DFT results

Within PET-OMAD-S (machine-learned potential), HfAuSiP in P4/nmm is found to have a lowest zone-center optical phonon frequency (negative if imaginary) of -79.25 1/cm.